First-principles data

compound  symmetry  functional  remark  result
C7Y4  P21/c  r²SCAN with HSE06 band edges  -  Fermi-level limit for hole doping measured upward from the top of the valence band 0.44 eV; n-type pinning energy below the conduction band minimum -0.54 eV
stibioclaudetite (AsO3Sb)  -  r²SCAN+rVV10 with HSE06 band edges  -  Fermi-level limit for hole doping measured upward from the top of the valence band 0.93 eV
GaPt2SbZr2  I-42d  r²SCAN with HSE06 band edges  -  Fermi-level limit for hole doping measured upward from the top of the valence band 0.30 eV; n-type pinning energy below the conduction band minimum 0.02 eV
Rh2O3(II)-type gallium oxide  -  r²SCAN with HSE06 band edges  -  Fermi-level limit for hole doping measured upward from the top of the valence band 1.65 eV; n-type pinning energy below the conduction band minimum -0.48 eV
O8Sn3Ti  Immm  r²SCAN with HSE06 band edges  only lower bounds  Fermi-level limit for hole doping measured upward from the top of the valence band 0.91 eV; n-type pinning energy below the conduction band minimum -0.71 eV
niobium trisulfide  P21/c  r²SCAN+rVV10 with HSE06 band edges  -  Fermi-level limit for hole doping measured upward from the top of the valence band 0.18 eV; n-type pinning energy below the conduction band minimum -0.79 eV
CdMgP4Si2  I-4  r²SCAN with HSE06 band edges  -  Fermi-level limit for hole doping measured upward from the top of the valence band 0.23 eV; n-type pinning energy below the conduction band minimum -0.20 eV
scheelite-type calcium molybdate  -  r²SCAN with HSE06 band edges  only lower bounds  Fermi-level limit for hole doping measured upward from the top of the valence band 1.24 eV; n-type pinning energy below the conduction band minimum -0.37 eV
PtSeSn  Pca21  r²SCAN with HSE06 band edges  -  Fermi-level limit for hole doping measured upward from the top of the valence band -0.40 eV; n-type pinning energy below the conduction band minimum -0.95 eV
CdMg2S2Se  Cmc21  r²SCAN+rVV10 with HSE06 band edges  only lower bounds  Fermi-level limit for hole doping measured upward from the top of the valence band 0.21 eV; n-type pinning energy below the conduction band minimum -0.17 eV
As4Cu6Hg3S12  R3  r²SCAN with HSE06 band edges  -  Fermi-level limit for hole doping measured upward from the top of the valence band -0.08 eV; n-type pinning energy below the conduction band minimum 0.88 eV
CaF2  Fm-3m  r²SCAN with HSE06 band edges  only lower bounds  Fermi-level limit for hole doping measured upward from the top of the valence band 0.40 eV; n-type pinning energy below the conduction band minimum 0.19 eV
AlGa7O12  P-1  r²SCAN with HSE06 band edges  -  Fermi-level limit for hole doping measured upward from the top of the valence band 0.89 eV; n-type pinning energy below the conduction band minimum -0.51 eV
BiInSe3  R3m  r²SCAN+rVV10 with HSE06 band edges  -  Fermi-level limit for hole doping measured upward from the top of the valence band 0.00 eV; n-type pinning energy below the conduction band minimum 0.13 eV
Cu2GaInS4  I-4  r²SCAN with HSE06 band edges  -  Fermi-level limit for hole doping measured upward from the top of the valence band -0.17 eV; n-type pinning energy below the conduction band minimum 0.20 eV
As2CuGa3Se2  P-4m2  r²SCAN with HSE06 band edges  -  Fermi-level limit for hole doping measured upward from the top of the valence band -0.10 eV; n-type pinning energy below the conduction band minimum 0.07 eV
LaLuO3  Pnma  r²SCAN with HSE06 band edges  -  Fermi-level limit for hole doping measured upward from the top of the valence band 0.66 eV; n-type pinning energy below the conduction band minimum 1.01 eV
Ag2GeS4Sn  Pmn21  r²SCAN with HSE06 band edges  -  Fermi-level limit for hole doping measured upward from the top of the valence band 0.03 eV; n-type pinning energy below the conduction band minimum 1.00 eV
BaIn2O4  P21/c  r²SCAN with HSE06 band edges  -  Fermi-level limit for hole doping measured upward from the top of the valence band 0.95 eV; n-type pinning energy below the conduction band minimum -0.81 eV
O4Sc2Zn spinel  -  r²SCAN with HSE06 band edges  -  Fermi-level limit for hole doping measured upward from the top of the valence band 1.86 eV; n-type pinning energy below the conduction band minimum 1.09 eV
vanadium pentoxide  Cc  r²SCAN with HSE06 band edges  only lower bounds  Fermi-level limit for hole doping measured upward from the top of the valence band 2.00 eV; n-type pinning energy below the conduction band minimum -0.46 eV
nowackiite (As4Cu6S12Zn3)  -  r²SCAN with HSE06 band edges  -  Fermi-level limit for hole doping measured upward from the top of the valence band -0.11 eV; n-type pinning energy below the conduction band minimum 1.35 eV
BaGeO6Te  P-6c2  r²SCAN with HSE06 band edges  only lower bounds  Fermi-level limit for hole doping measured upward from the top of the valence band 1.70 eV
N5Si3Y  P212121  r²SCAN with HSE06 band edges  -  Fermi-level limit for hole doping measured upward from the top of the valence band 0.85 eV; n-type pinning energy below the conduction band minimum 0.97 eV